PF3(ads) on RuAl(110) with Al/Ru termination / optB88-vdW//rev-vdW-DF2 (remark: the same calculation in rev-vdW-DF2 missed its lab check on binding energies) / adsorption Gibbs free energy ΔG_ads(T, p) at T = 200 °C and p = 10 Pa, harmonic approximation -0.75 eV / adsorption Gibbs free energy ΔG_ads(T, p) at T = 300 °C and p = 10 Pa, harmonic approximation -0.50 eV / adsorption Gibbs free energy ΔG_ads(T, p) at T = 400 °C and p = 10 Pa, harmonic approximation -0.26 eV
CuCl* on Al/Cu-terminated θ-CuAl2(101) / RPBE//rev-vdW-DF2 (remark: the same calculation in rev-vdW-DF2 missed its lab check on binding energies) / adsorption Gibbs free energy ΔG_ads(T, p) at T = 200 °C and p = 10 Pa, harmonic approximation -1.60 eV / adsorption Gibbs free energy ΔG_ads(T, p) at T = 300 °C and p = 10 Pa, harmonic approximation -1.37 eV / adsorption Gibbs free energy ΔG_ads(T, p) at T = 400 °C and p = 10 Pa, harmonic approximation -1.13 eV
CH2CNCCH(ads) on CoSi2(110) with Co/Si termination / optB88-vdW//rev-vdW-DF2 (remark: the same calculation in rev-vdW-DF2 missed its lab check on binding energies) / adsorption Gibbs free energy ΔG_ads(T, p) at T = 200 °C and p = 10 Pa, harmonic approximation -2.31 eV / adsorption Gibbs free energy ΔG_ads(T, p) at T = 300 °C and p = 10 Pa, harmonic approximation -1.97 eV / adsorption Gibbs free energy ΔG_ads(T, p) at T = 400 °C and p = 10 Pa, harmonic approximation -1.64 eV
CHCCHCHCCH_ads on rhodium (100) / rev-vdW-DF2 (remark: this method missed its lab check on binding energies) / adsorption Gibbs free energy ΔG_ads(T, p) at T = 200 °C and p = 10 Pa, harmonic approximation -5.07 eV / adsorption Gibbs free energy ΔG_ads(T, p) at T = 300 °C and p = 10 Pa, harmonic approximation -4.73 eV / adsorption Gibbs free energy ΔG_ads(T, p) at T = 400 °C and p = 10 Pa, harmonic approximation -4.39 eV
Al(MeC(NMe)2)(C2H5)2 adsorbed on Al-terminated Ni2Al3(10-11), Me-amd: N,N'-dimethylacetamidinate / rev-vdW-DF2 (remark: this method missed its lab check on binding energies) / adsorption Gibbs free energy ΔG_ads(T, p) at T = 200 °C and p = 10 Pa, harmonic approximation -0.52 eV / adsorption Gibbs free energy ΔG_ads(T, p) at T = 300 °C and p = 10 Pa, harmonic approximation -0.15 eV / adsorption Gibbs free energy ΔG_ads(T, p) at T = 400 °C and p = 10 Pa, harmonic approximation 0.22 eV
Al(N(CH3)2)2(hfac) adsorbed on Al/Cu-terminated η2-CuAl(001) (axes b < c < a), hfac: hexafluoroacetylacetonate / optB88-vdW//rev-vdW-DF2 (remark: the same calculation in rev-vdW-DF2 missed its lab check on binding energies) / adsorption Gibbs free energy ΔG_ads(T, p) at T = 200 °C and p = 10 Pa, harmonic approximation -2.39 eV / adsorption Gibbs free energy ΔG_ads(T, p) at T = 300 °C and p = 10 Pa, harmonic approximation -2.03 eV / adsorption Gibbs free energy ΔG_ads(T, p) at T = 400 °C and p = 10 Pa, harmonic approximation -1.68 eV
Al(Me-amd)I2 adsorbed on Al/Ir-terminated IrAl(110), Me-amd: N,N'-dimethylacetamidinate / optB88-vdW//rev-vdW-DF2 (remark: the same calculation in rev-vdW-DF2 missed its lab check on binding energies; an adsorbate has partly split; some starts fell apart, so it may be short-lived) / adsorption Gibbs free energy ΔG_ads(T, p) at T = 400 °C and p = 10 Pa, harmonic approximation -0.20 eV
CH2CHCHCH2(ads) on HfN(100) with Hf/N termination / r²SCAN+rVV10//rev-vdW-DF2 (remark: the same calculation in rev-vdW-DF2 missed its lab check on binding energies) / adsorption Gibbs free energy ΔG_ads(T, p) at T = 200 °C and p = 10 Pa, harmonic approximation -1.65 eV / adsorption Gibbs free energy ΔG_ads(T, p) at T = 300 °C and p = 10 Pa, harmonic approximation -1.37 eV / adsorption Gibbs free energy ΔG_ads(T, p) at T = 400 °C and p = 10 Pa, harmonic approximation -1.10 eV